Simulation summary

aqueous Ti(OH)₃-OTi(OH)₃ + NH₃ reaction (Ti–O cleavage, TiO₂ cluster model), 3 additional explicit water molecules, 1 M etchant, alternative to the lowest pathway found, incoming group binds to the metal first
functional: r2SCAN-D4/SMD//B3LYP-D4
remark: this method missed its lab check; the metal has fewer neighbors than in many solids, so may react far more easily than its film; the metal may hold too few waters; ωB97M-V's barriers on metals are below measured ones; forms with a further bridge, which can be much lower, were left out
Gibbs energy of activation at 25 °C taken as the largest increase from the reactants or any preceding minimum: 62.2 kJ/mol

oxidation of the Ge–Si bond in the SiGe cluster model Ge(OH)₂F-SiH₃ by H₂O₂ in aqueous solution, 3 extra explicit H2O, [etchant] = 1 M, multistep oxidation pathway
functional: ωB97M-V/SMD//B3LYP-D4
remark: this method missed its lab check; ωB97M-V's barriers for Ge and SiGe are far above those from measured etch rates
Gibbs energy of activation at 25 °C taken as the largest increase from the reactants or any preceding minimum: 95.5 kJ/mol
decadic logarithm of the Eyring–Polanyi rate per bond in s⁻¹ at 25 °C with etchant at 1 mol dm⁻³: -3.9
log_10 of the second-order transition-state theory rate constant per bond in M⁻¹ s⁻¹ (25 °C, dilute limit): 3.2

hydrolysis of the Ge–Ge bond in the SiGe cluster model GeH(GeH₃)(SiH₃)-GeH₃ in aqueous solution, 3 additional explicit water molecules, pure water, direct pathway without an adduct, not the lowest path found
functional: ωB97M-V/C-PCM//B3LYP-D4
remark: this method missed its lab check; rough, as a constrained structure stands in for a saddle; ωB97M-V's barriers for Ge and SiGe are far above those from measured etch rates
Gibbs energy of activation at 25 °C taken as the largest increase from the reactants or any preceding minimum: 191.4 kJ/mol

aqueous cleavage of the Si-O bond of Si(CH3)-O at a corner of the cage Si4O6, whose other corners bear H (a cluster model of a low-k organosilicate) by HF with H3O⁺, 1 M pre-complexed etchant, +3 explicit H2O, associative route
functional: r2SCAN-D4/SMD//B3LYP-D4
remark: this method missed its lab check
Gibbs energy of activation at 25 °C taken as the largest increase from the reactants or any preceding minimum: 71.5 kJ/mol
common logarithm of the transition-state theory (TST) rate per bond per second with 1 molar pre-associated etchant at 25 °C: 0.3

the aqueous cleavage of the Si-N bond of Si(NHSiH3)(NH2)2-NH2 (a cluster model of silicon nitride) by HF, 3 further explicit waters, etchant at 1 mol/L, associative path
functional: PBE0-D3(BJ)/SMD//B3LYP-D4
remark: this method missed its lab check; ωB97M-V's Si-N barriers are far below those from measured etch rates
Gibbs energy of activation at 25 °C taken as the largest increase from the reactants or any preceding minimum: 20.3 kJ/mol
decadic logarithm of the Eyring–Polanyi rate per bond in s⁻¹ at 25 °C with etchant at 1 mol dm⁻³: 9.2

the aqueous cleavage of the Al-O bond of Al(OH)2(H2O)-OSi(OH)3 (a cluster model of a silicate of Al) by HO2⁻ (keeping its O-O bond), 3 further explicit waters, etchant at 1 mol/L, a path on which the metal first binds the new group
functional: ωB97M-V/C-PCM//B3LYP-D4
remark: this method missed its lab check; the metal has fewer neighbors than in many solids, so may react far more easily than its film; the metal may hold too few waters; ωB97M-V's barriers on metals are below measured ones; forms with a further bridge, which can be much lower, were left out
Gibbs energy of activation at 25 °C taken as the largest increase from the reactants or any preceding minimum: 68.7 kJ/mol
decadic logarithm of the Eyring–Polanyi rate per bond in s⁻¹ at 25 °C with etchant at 1 mol dm⁻³: 0.8

the aqueous cleavage of the Si-H bond of Si(SiH3)(SnH3)(OH)-H (a cluster model of SiGeSn) by HF, 3 further explicit waters, etchant at 1 mol/L, associative path
functional: ωB97M-V/C-PCM//B3LYP-D4
remark: this method missed its lab check
Gibbs energy of activation at 25 °C taken as the largest increase from the reactants or any preceding minimum: 74.4 kJ/mol
decadic logarithm of the Eyring–Polanyi rate per bond in s⁻¹ at 25 °C with etchant at 1 mol dm⁻³: -0.2

aqueous cleavage of the Si-O bond of Si(OH)3-OH by HF2⁻ with NH4⁺, 1 M pre-complexed etchant, +3 explicit H2O, associative route
functional: DLPNO-CCSD(T)/CBS//B3LYP-D4 plus ωB97M-V/SMD solvation
remark: this method missed its lab check
Gibbs energy of activation at 25 °C taken as the largest increase from the reactants or any preceding minimum: 55.9 kJ/mol
common logarithm of the transition-state theory (TST) rate per bond per second with 1 molar pre-associated etchant at 25 °C: 3.0

aqueous-phase silicon–germanium bond oxidation of Si(OSiH₃)₃-GeH₃ (a model cluster for SiGe covered by its native oxide) with H₂O₂ as the oxidant, 3 extra explicit H2O, [etchant] = 1 M, multistep oxidation pathway
functional: ωB97M-V/C-PCM//B3LYP-D4
remark: this method missed its lab check; ωB97M-V's barriers for Ge and SiGe are far above those from measured etch rates
Gibbs energy of activation at 25 °C taken as the largest increase from the reactants or any preceding minimum: 115.7 kJ/mol
decadic logarithm of the Eyring–Polanyi rate per bond in s⁻¹ at 25 °C with etchant at 1 mol dm⁻³: -7.5

aqueous cleavage of the Ge-Ge bond of GeH3-GeH3 (a cluster model of germanium) by HF, 3 additional explicit water molecules, 1 M etchant, direct pathway without adduct formation
functional: PBE0-D3(BJ)/SMD//B3LYP-D4
remark: this method missed its lab check; ωB97M-V's barriers for Ge and SiGe are far above those from measured etch rates
Gibbs energy of activation at 25 °C taken as the largest increase from the reactants or any preceding minimum: 158.0 kJ/mol
decadic logarithm of the Eyring–Polanyi rate per bond in s⁻¹ at 25 °C with etchant at 1 mol dm⁻³: -14.9

the aqueous cleavage of the Si-O bond of Si(OSiH3)F2-OSiH3 (a cluster model of SiO2) by H2PO4⁻, 3 further explicit waters, etchant at 1 mol/L, a second alternative to the lowest path found, associative path
functional: ωB97M-V/C-PCM//B3LYP-D4
remark: this method missed its lab check
Gibbs energy of activation at 25 °C taken as the largest increase from the reactants or any preceding minimum: 50.5 kJ/mol

aqueous Si–N bond cleavage in Si(NHSiH₃)₂F-NHSiH₃ (Si3N4 cluster model) by H2O with the assistance of H₃PO₄, 1 M etchant, 3 more waters treated explicitly, associative channel
functional: ωB97M-V/SMD//B3LYP-D4
remark: this method missed its lab check; ωB97M-V's Si-N barriers are far below those from measured etch rates
activation free energy at 25 °C (largest rise from the reactants or any earlier minimum, on or off the pathway): 62.2 kJ/mol
decadic logarithm of the Eyring–Polanyi rate per bond in s⁻¹ at 25 °C with etchant at 1 mol dm⁻³: 1.9